Simulation summary

CH3CH2I* dissociation to CH2CH2I* + H* at the (0001) surface of ruthenium was studied in rev-vdW-DF2 (remark: the saddle is mainly another motion than the bond's breaking; a reactant or product has no intact minimum; further bonds break past the saddle), where its C–H distance in the transition state, breaking bond equals 1.17 Å, its TS imaginary mode frequency with a frozen slab (absolute value) equals 97 cm^-1, its q_ads(TS), net Bader charge equals 0.02 e and its E_ZPE(TS) − E_ZPE(IS) equals -0.09 eV. Within r²SCAN+rVV10//rev-vdW-DF2, the reaction SiCl2(CH3)2* → SiCl2CH3* + CH3* on Ir(111) (remark: not checked against measurements) is found to have a ΔE of reaction with adsorbates at infinite separation of -1.24 eV. Within HSE06 on r²SCAN+rVV10 geometries, a free-standing (011) film of 8 cation layers cut from polar orthorhombic (Pca21) HfO2 (polar axis c, with 1 × (OH⁻ added on the positive face and H⁺ added on the negative face) per 37 Å² cell) (remark: not checked against measurements) is found to have a surface formation energy (mean of both faces, relative to the crystal and free H2O at 0 K) of 1.13 J/m2, a formation energy relative to monoclinic P21/c bulk and gas-phase H2O at 0 K of 399.2 meV per cation and a polymorph energy of the bulk from which the slab was cut, measured from the monoclinic (P21/c) bulk of 72.4 meV per cation. Within r²SCAN+rVV10, polar Pca2₁ Hf0.5Zr0.5O2 containing Ga on 6.25% of cation sites together with compensating O-site vacancies on 1.56% of O sites (Hf15Zr15Ga2O63 SQS (one configuration), (111) film, in-plane strain +2% biaxial, single domain, long axis labelled 1, polarization axis labelled 3 with its sense taken from the fluorite parent) (remark: not checked against measurements) is found to have an elastic modulus C44 of 74 GPa, an elastic modulus C55 of 42 GPa and an elastic modulus C66 of 94 GPa. Within r²SCAN+rVV10//rev-vdW-DF2, an adlayer of atomic Cl on Si-terminated PtSi(011) (axes b < a < c) (1.58 nm² cell) (remark: not checked against measurements; the surface itself rearranges) is found to have an integral formation energy per adsorbate at 10.1 nm⁻², referred to gaseous Cl2 of -1.93 eV. a single Cu adatom at a close-packed step on Cu(100) with 50% Ta in the edge row, at every other site was studied in GGA-PBEsol (remark: the same calculation in r2SCAN+rVV10 missed its lab check on barriers; the added element's arrangement is assumed), where its activation energy for adatom hopping on the upper terrace equals 0.684 eV, its migration barrier along the step bottom, by hopping equals 0.260 eV, its interlayer hopping barrier Ea, upper step edge → lower terrace equals 0.677 eV, its EES (hopping), descent saddle relative to terrace saddle equals -0.258 eV, its Ea for step descent by exchange (initial state at the upper step edge) equals 0.175 eV and its ESB for descent by exchange (descent transition state relative to terrace transition state) equals -0.760 eV. Within r²SCAN+rVV10, Ti4 cluster on Co(0001) (most stable structure located, not reacted with the substrate) (remark: this method missed its lab check; its magnetic state differs between methods) is found to have an Eb = [n E_adatom/slab − E_cluster/slab − (n − 1) E_slab]/n of -0.15 eV, a dissociation energy for loss of one atom as an isolated adatom of -0.22 eV, an excess energy per atom relative to the bulk metal of 0.04 eV, a per-atom atomisation energy of the adsorbed cluster into gas-phase atoms, leaving the clean slab of 4.83 eV and an energy to split into supported clusters of 2 and 2 atoms of -0.01 eV. Within CCSD(T)//ωB97X-D3(BJ), the gas-phase dissociative electron attachment e⁻ + AlMe3(C2H4) → AlMe3⁻ + C2H4 (remark: not checked against measurements) is found to have a thermochemical onset at 0 K of 0.31 eV.